DFT results

- tetragonal IrPdAs [P4/nmm]: DFT-HSE06 calculated fundamental gap including spin–orbit effects 0.00 eV
- Nb2PtSi2 [C2/m]: DFT-r2SCAN calculated fundamental gap including spin–orbit effects 0.00 eV
- tetragonal SrPtZnSi2 [I-4m2]: DFT-r2SCAN calculated fundamental gap including spin–orbit effects 0.00 eV
- tetragonal In4SnTe5 [I4/mmm]: DFT-HSE06 calculated fundamental gap including spin–orbit effects 0.00 eV